DFT results

With r2SCAN meta-GGA, we obtain for RbCaSbBr6 [P312] an average electron effective mass of 1.13 m0.
With rVV10, we obtain for Sn3PbCl4I4 [P1] (remark: doubtful: it relaxed to a cell whose proportions differ from the given one's by over 8%) an average electron effective mass of 0.40 m0.
Calculations on Ra4As3PH4 [R3m] with r²SCAN+D3(BJ) yield an average electron effective mass of 0.46 m0.
With r²SCAN+rVV10, we obtain for CdMnSe2 [Pmm2] (remark: not the ground state) an average electron effective mass of 0.08 m0.
With r²SCAN+D4, we obtain for Ba2CdF6 [P-3m1] an average electron effective mass of 0.56 m0.
With SG4, we obtain for CaBi2ZrO6 [R-3] an average electron effective mass of 0.59 m0.
With rVV10, we obtain for Zr2SnPtS8 [P3m1] an average electron effective mass of 0.59 m0.
Calculations on CsTlInNbTe4 [I222] with AM05 yield an average electron effective mass of 0.84 m0.
With HSE06 hybrid DFT, we obtain for ordered Ga0.75In0.25P0.75Sb0.25 [Amm2] an average electron effective mass of 0.11 m0.
Calculations on SrVNO2 [Ima2] with mBEEF yield an average electron effective mass of 0.89 m0.
With DFT (PBEsol), we obtain for Zn6S5O [Pm] an average electron effective mass of 0.17 m0.
With DFT (PBEsol), we obtain for KRb2BP2 [I4/mmm] an average electron effective mass of 0.44 m0.
With r2SCAN meta-GGA, we obtain for InGa6P4Sb3 [Cm] (remark: doubtful) an average electron effective mass of 0.06 m0.
Calculations on LaScTa2O8 [C2] with DFT-LDA yield an average electron effective mass of 1.34 m0.
Calculations on CdMgZnS3 [Cc] with OFR2 yield an average electron effective mass of 0.20 m0.
With DFT-LDA, we obtain for half-Heusler NbIrSn an average electron effective mass of 0.22 m0.
With r2SCAN meta-GGA, we obtain for Mg5SSe4 [Immm] (remark: doubtful) an average electron effective mass of 0.31 m0.
With PBEsol+D3, we obtain for Na2CdGeSe4 [I-42m] an average electron effective mass of 0.41 m0.
With r²SCAN+rVV10+SOC, we obtain for Ge3Si4C7 [R3m] an average electron effective mass of 0.43 m0.
Calculations on In4AlGaAs4Sb2 [P1] with HSE06 hybrid DFT yield an average electron effective mass of 0.04 m0.
Calculations on Sn3Si2Ge [Imm2] with LAK yield an average electron effective mass of 0.14 m0.
With DFT (PBEsol), we obtain for ordered BeZnS0.5Te1.5 [Pm] an average electron effective mass of 0.19 m0.
With r2SCAN meta-GGA, we obtain for Al2Si2O7 [C2/m] an average electron effective mass of 0.42 m0.
With MGGAC, we obtain for K3NaSe2 [P-4m2] an average electron effective mass of 0.36 m0.
With r2SCAN meta-GGA, we obtain for AgAsCO [P21/m] an average electron effective mass of 0.60 m0.
Calculations on Mg2PtO4 [Cmmm] with TASK yield an average electron effective mass of 1.16 m0.
Calculations on SrZn2O3 [Immm] with r2SCAN meta-GGA yield an average electron effective mass of 0.30 m0.
With r2SCAN meta-GGA, we obtain for Rb2Ag2TiSe4 [C222] an average electron effective mass of 0.94 m0.
Calculations on BeAg2SnTe4 [I-4] with DFT (PBEsol) yield an average electron effective mass of 0.18 m0.
Calculations on BeCu2Br4 [I-42m] with r2SCAN meta-GGA yield an average electron effective mass of 0.28 m0.
Calculations on BaIn2O4 [Fd-3m] with DFT (PBEsol) yield an average electron effective mass of 0.30 m0.
Calculations on ordered Cs0.5Rb0.5KAuBi [Pm] with DFT (PBEsol) yield an average electron effective mass of 0.24 m0.